Calculated properties

Task: estimate the GLLB-SC result for InGaAlP3 in P3m1 (+2.4% shear strain between [1-100] and [0001]).
Answer: theoretical E_g^dir 1.795 eV

Task: estimate the rigid-ion Morse (force field) result for MgZn5O6 in R3.
Answer: wavenumber of the lowest-lying optical phonon at the Brillouin zone centre (negative if imaginary) 115.2 cm⁻¹